formula & symmetry & case & method & result \\
\hline
MoSeTe & - & sheet & LDA & electron effective mass 0.58 m_e \\
PbBrI & R3m & - & LDA & computed smallest direct gap 2.206 eV \\